Calculated properties

Calculations on KBa4Sb3O in I4/mcm (-2.25% biaxial strain in the (010) plane) with r2SCAN yield an ε$_⊥$ (normal to the (010) plane) of 1.643 %.
Calculations on Zn$_2$BiNbN$_4$ in Pm (+1.5% equibiaxial strain in (010)) with PBEsol yield an ε$_⊥$ (normal to the (010) plane) of -0.836 %.
With PBEsol, we obtain for Ag$_3$Cu$_2$NiSn$_2$ in Amm2 (-0.75% equibiaxial strain in (010)) an ε$_⊥$ (normal to the (010) plane) of 1.037 %.
Calculations on CoAg$_2$Cu in P2/m (-1.6% equibiaxial strain in (010)) with PBEsol (remark: doubtful) yield an ε$_⊥$ (normal to the (010) plane) of 1.382 %.
With rev-vdW-DF2, we obtain for MoO$_3$ in Cmcm (-2.4% equibiaxial strain in (010)) an ε$_⊥$ (normal to the (010) plane) of 4.354 %.
Calculations on ZrSnO$_4$ in Cmmm (-1% equibiaxial strain in (010)) with PBEsol (remark: doubtful) yield an ε$_⊥$ (normal to the (010) plane) of 0.342 %.
Calculations on CaCu$_3$Zn$_2$ in Cmmm (-3% equibiaxial strain in (010)) with PBE (remark: doubtful) yield an ε$_⊥$ (normal to the (010) plane) of 3.210 %.
Calculations on Co$_2$CS in Pmn2$_1$ (-1% equibiaxial strain in (010)) with PBE yield an ε$_⊥$ (normal to the (010) plane) of 0.916 %.